Simulation summary

formula & symmetry & case & method & remark & γ_surf [J/m2] \\
\hline
orthorhombic BaSnS3 & Pnma, no. 62 & (001) surface plane, 7.3 Å film & PET-MAD-S 1.6 (machine-learned potential) & - & 0.64 \\
tetragonal Ca3CuN2O & P4/mmm, no. 123 & (110) surface plane, 9.8 Å film & DFT-PBEsol & - & 0.70 \\
cubic MoMnFeGa & F-43m, no. 216 & (110) surface plane, 6.1 Å film & DFT-r2SCAN & doubtful: the reference from which the result counts may be unsound & 1.58 \\
tetragonal LaPd4Sn6 & I-42m, no. 121 & (001) surface plane, 15.0 Å film & DFT-HSE06 & doubtful: it includes the strain energy of another functional's geometry & 0.56 \\
tetragonal Ta2WTiC4 & I-4m2, no. 119 & (100) surface plane, 4.4 Å film & DFT-PBEsol & - & 1.85 \\
tetragonal CaFePN & P4/nmm, no. 129 & (100) surface plane, 3.6 Å film & DFT-PBEsol & - & 1.81 \\
Zr6SiSb2 & P-62m & (10-10) surface, 6.5 Å film & DFT-HSE06 & doubtful: it includes the strain energy of another functional's geometry & 1.61 \\
hexagonal RuRh3 & P63/mmc, no. 194 & (0001) surface plane, 6.5 Å film & HISS & doubtful: it includes the strain energy of another functional's geometry & 2.44 \\
ScZr2Zn3 & P4/mmm & (110) surface, 9.3 Å film & r²SCAN+D3(BJ)+SOC & doubtful: it includes the strain energy of another functional's geometry & 1.96 \\
orthorhombic Zr2Ni2In & Cmmm, no. 65 & (100) surface plane, 7.8 Å film & PET-OMat-S (machine-learned potential) & - & 1.69 \\
monoclinic TiCoSi & P21/m, no. 11 & (010) surface plane, 5.5 Å film & DFT-PBEsol & - & 2.89 \\
trigonal Cs2LiCrBr6 & P-3m1, no. 164 & (10-10) surface plane, 19.3 Å film & DFT-PBEsol & - & 0.10 \\
rhombohedral RbK4CuSb2 & R-3m, no. 166 & (10-10) surface plane, 8.5 Å film & r²SCAN+D4 & - & 0.41 \\
Ag3Te & Pm-3m & (311) surface, 7.7 Å film & DFT-PBEsol & - & 0.44 \\
TaIrSi & Pnma & (110) surface, 4.9 Å film & PET-OMAD-S (machine-learned potential) & - & 2.52 \\
tetragonal Pd4CuAl3 & P4/mmm, no. 123 & (110) surface plane, 4.3 Å film & DFT-HSE06 & doubtful: it includes the strain energy of another functional's geometry & 1.36 \\
rhombohedral V7Co6 & R-3m, no. 166 & (10-11) surface plane, 11.9 Å film & DFT-HSE06 & doubtful: it includes the strain energy of another functional's geometry & 3.28 \\
alpha-GaF3 & - & (10-10) surface plane, 7.2 Å film & SevenNet-0 (machine-learned potential) & - & 0.53 \\
tetragonal Zr2TaFe & P4mm, no. 99 & (110) surface plane, 8.8 Å film & DFT-r2SCAN & - & 1.82 \\
tetragonal CuSnSb2 & I-42d, no. 122 & (110) surface plane, 10.9 Å film & r²SCAN+SOC & - & 0.56 \\
monoclinic Y2RhSn & P21/m, no. 11 & (010) surface plane, 7.7 Å film & optB88-vdW & doubtful: it includes the strain energy of another functional's geometry & 1.28 \\
orthorhombic TiVO4 & Pmc21, no. 26 & (010) surface plane, 8.7 Å film & SevenNet-0 (machine-learned potential) & - & 1.25 \\
monoclinic ScInCrF6 & C2, no. 5 & (100) surface plane, 11.6 Å film & DFT-PBEsol & - & 0.29 \\
tetragonal BaMgAu2Zn & I-4m2, no. 119 & (100) surface plane, 6.5 Å film & HISS & doubtful: it includes the strain energy of another functional's geometry & 0.72 \\
monoclinic In2Ga2BAs5 & Cm, no. 8 & (010) surface plane, 5.9 Å film & DFT-r2SCAN & - & 0.60 \\
monoclinic SrCa5S6 & C2/m, no. 12 & (010) surface plane, 6.0 Å film & vdW-DF3-opt1 & doubtful: it includes the strain energy of another functional's geometry & 1.21 \\
Ir5Rh4 & I4/mmm & (100) surface, 16.1 Å film & HISS & doubtful: it includes the strain energy of another functional's geometry & 3.00 \\
V10Mo & C2/m & (100) surface, 15.9 Å film & r²SCAN+D3(BJ)-ATM & - & 3.20 \\
ZrTi2SiO8 & Cmmm & (010) surface, 9.7 Å film & N12 & doubtful: it includes the strain energy of another functional's geometry & 0.69 \\
tetragonal Mg3PtAu2 & P4/mmm, no. 123 & (101) surface plane, 9.1 Å film & DFT-r2SCAN & - & 1.26 \\
rhombohedral Y2Hf2Ir3 & R-3m, no. 166 & (10-11) surface plane, 7.8 Å film & MACE-MPA-0 (machine-learned potential) & - & 1.45 \\
hexagonal Ti2CSb & P63/mmc, no. 194 & (10-10) surface plane, 11.1 Å film & DFT-HSE06 & doubtful: it includes the strain energy of another functional's geometry & 2.24 \\